DFT results

the post-reactive complex for ScCl₃ + AlI₃ → ScCl₂I + AlClI₂ (ligand exchange, gas phase) (spin-zero state) was studied in PBE0-D3(BJ)//ωB97X-D3(BJ) (remark: not checked against measurements), where its ΔH(298 K) relative to separated reactants equals -157.2 kJ/mol.